r2SCAN with HSE06 band edges run on InAl7N8 (Cm), Dy on In's site, in equilibrium with the phases into which the crystal would decompose finished: defect formation energy at mid-gap = 1.60 eV